Calculations on cubic Sc4C3(100) deposited on cubic MgS(100) with r2SCAN+rVV10 with HSE06 band edges yield a valence band offset E_v(Sc4C3) − E_v(MgS) of 2.75 eV and a conduction band offset E_c(Sc4C3) − E_c(MgS) of -0.112 eV.
With DFT (r2SCAN), we obtain for Be on amorphous ZrO2 (remark: a learned potential made the glass; this method failed a lab check: effective work function on HfO₂) a Φ_m,eff of 3.71 eV.
With r2SCAN+rVV10, we obtain for Fm-3m Au(110) on I-43d Bi4Ge3O12(110), fit 3 (remark: this method failed a lab check: work of separation) an ideal work of separation (W_sep) of 1.10 J m⁻².
With HSE06 + SOC, we obtain for Al0.5625Ga0.4375Sb/GaSb on GaSb(001) a conduction band offset E_c(GaSb) − E_c(Al0.5625Ga0.4375Sb) of -0.396 eV, a valence band offset E_v(Al0.5625Ga0.4375Sb) − E_v(GaSb) of -0.247 eV, a theoretical band gap E_g of Al0.5625Ga0.4375Sb of 1.23 eV and a theoretical band gap E_g of GaSb of 0.589 eV.